Task: estimate the rigid-ion Morse (force field) result for the Mg₃ZnO₄(010) surface (space group C2/m) (6.0 Å film).
Answer: specific surface energy 1.98 J m-2

Task: estimate the SevenNet-l3i5 (machine-learned potential) result for the Li₅Bi(101̄0) surface (space group R32) (9.1 Å film).
Answer: specific surface energy 0.35 J m-2

Q: What does DFT (PBE) give for the CuGaS₂(112̄0) surface (space group P3m1) (3.8 Å film)?
A: The specific surface energy is 0.18 J m-2.

Task: estimate the EAM (force field) result for the Au₂Ag(112̄0) surface (space group P3̄m1) (5.8 Å film).
Answer: specific surface energy 1.10 J m-2

Task: estimate the PET-OMAD-S (machine-learned potential) result for the NaAlSSe(112̄0) surface (space group R3m) (16.2 Å film).
Answer: specific surface energy 0.48 J m-2

Q: What does r2SCAN meta-GGA give for the half-Heusler ScNiSb(110) surface (space group F4̄3m) (6.4 Å film) (remark: doubtful: it includes the strain energy of another functional's geometry)?
A: The specific surface energy is 1.53 J m-2.

Task: estimate the PBE+D3(BJ) result for the S(001) surface (space group Cmmm) (7.7 Å film).
Answer: specific surface energy 0.38 J m-2

Task: estimate the r2SCAN meta-GGA result for the HfNbN₂(010) surface (space group C2/m) (4.6 Å film) (remark: doubtful: it includes the strain energy of another functional's geometry).
Answer: specific surface energy 2.58 J m-2

Q: What does vdW-DF-cx give for the Ni₃Sn₂Sb₂(001) surface (space group C2/m) (10.2 Å film) (remark: doubtful: it includes the strain energy of another functional's geometry)?
A: The specific surface energy is 1.09 J m-2.

Q: What does PET-OMAD-S (machine-learned potential) give for the In₂SiS(112̄0) surface (space group R3m) (4.3 Å film)?
A: The specific surface energy is 0.41 J m-2.

Task: estimate the PBE+D3(BJ) result for the AlGaAs₂(112̄0) surface (space group P3m1) (8.0 Å film) (remark: doubtful: it includes the strain energy of another functional's geometry).
Answer: specific surface energy 0.83 J m-2

Task: estimate the DFT-LDA result for the (110) surface of WMoSi4 (space group Cmme) (5.9 Å film) (remark: doubtful: it includes the strain energy of another functional's geometry).
Answer: specific surface energy 2.80 J m-2

Q: What does PET-MAD-S 1.6 (machine-learned potential) give for the ZrTiNbN₃(010) surface (space group Imm2) (4.4 Å film)?
A: The specific surface energy is 1.26 J m-2.

Q: What does DFT (PBEsol) give for the (010) surface of marcasite FeTe2 (space group Pnnm) (15.6 Å film) (remark: doubtful: it includes the strain energy of another functional's geometry)?
A: The specific surface energy is 1.07 J m-2.

Q: What does r2SCAN meta-GGA give for the AgFeAs(001) surface (space group P4/nmm) (6.0 Å film) (remark: doubtful: it includes the strain energy of another functional's geometry)?
A: The specific surface energy is 0.82 J m-2.

Task: estimate the WC result for the alpha-cristobalite SiO₂(001) surface (space group P4₁2₁2) (8.9 Å film) (remark: doubtful: it includes the strain energy of another functional's geometry).
Answer: specific surface energy 1.97 J m-2
In experiments on SiO2 (phase not stated), the mean surface energy is 0.287 J/m².

Task: estimate the PET-OMat-S (machine-learned potential) result for the CsCuCl₂Br(100) surface (space group Cmcm) (14.5 Å film).
Answer: specific surface energy 0.11 J m-2

Task: estimate the rev-vdW-DF2 result for the (110) surface of CoCuAl2 (space group P4/mmm) (8.0 Å film) (remark: doubtful: it includes the strain energy of another functional's geometry).
Answer: specific surface energy 1.75 J m-2

Q: What does DFT (PBEsol) give for the WAl₁₂(001) surface (space group Im3̄) (11.3 Å film)?
A: The specific surface energy is 1.35 J m-2.

Q: What does r2SCAN+D3(BJ)-ATM give for the LiNbO₃(001) surface (space group C2/c) (9.8 Å film) (remark: doubtful: it includes the strain energy of another functional's geometry)?
A: The specific surface energy is 2.46 J m-2.

Q: What does DFT (PBE) give for the fluorite-type NiSi₂(111) surface (15.6 Å film) (remark: doubtful: it includes the strain energy of another functional's geometry)?
A: The specific surface energy is 0.99 J m-2.

Q: What does DFT (PBE) give for the SnGeSb₂Te₅(010) surface (space group Cm) (12.4 Å film)?
A: The specific surface energy is 0.11 J m-2.

Q: What does r2SCAN meta-GGA give for the BaCuSbF(100) surface (space group P4/nmm) (9.0 Å film) (remark: doubtful: it includes the strain energy of another functional's geometry)?
A: The specific surface energy is 0.58 J m-2.

Q: What does PBE+D3(BJ) give for the CuTe(110) surface (space group Fm3̄m) (7.6 Å film)?
A: The specific surface energy is 0.93 J m-2.

Q: What does DFT-LDA give for the (0001) surface of rhombohedral Sb (space group R-3m) (14.7 Å film) (remark: doubtful: it includes the strain energy of another functional's geometry)?
A: The specific surface energy is 0.36 J m-2.

Q: What does EAM (force field) give for the (10-11) surface of NiFe (space group R-3m) (6.4 Å film)?
A: The specific surface energy is 1.74 J m-2.

Task: estimate the SevenNet-l3i5+D3(BJ) (machine-learned potential) result for the tetragonal YOCl(100) surface (9.8 Å film).
Answer: specific surface energy 0.95 J m-2

Task: estimate the DFT-LDA result for the ZnO(101̄0) surface (8.4 Å film).
Answer: specific surface energy 1.41 J m-2

Q: What does DFT-LDA give for the HfZrH₄(010) surface (space group C2/m) (7.0 Å film) (remark: doubtful: it includes the strain energy of another functional's geometry)?
A: The specific surface energy is 2.11 J m-2.

Q: What does DFT (PBEsol) give for the (11-20) surface of GaAlP2 (space group P3m1) (3.9 Å film) (remark: doubtful: it includes the strain energy of another functional's geometry)?
A: The specific surface energy is 0.76 J m-2.

Task: estimate the PET-OMat-S (machine-learned potential) result for the Mo₃TlTe₃(0001) surface (space group P6₃/m) (11.4 Å film).
Answer: specific surface energy 0.71 J m-2

Q: What does DFT (PBEsol) give for the (010) surface of baddeleyite-type NbNO (space group P21/c) (5.0 Å film)?
A: The specific surface energy is 2.88 J m-2.